Computed values

Within DD-r²SCANH, Fe incorporated on the Si sublattice (Fe_{Si}) in beta-cristobalite SiO2 (I-42d) (1 of 8 replaced) (remark: doubtful) is found to have a theoretical largest energy gap near the Fermi level of 4.232 eV. Measurements on undoped SiO2 (quartz, P3121) find a band gap of 9.0 eV (approximate).
Within PBEsol+DMFT, F substituting for O (site 3 of 5) in ZnMoO4 (C2/m) (1 in 16) is found to have a largest local d moment surviving at long times in the paramagnet of 0.807 μB and a maximum instantaneous local moment of a d shell of 1.629 μB.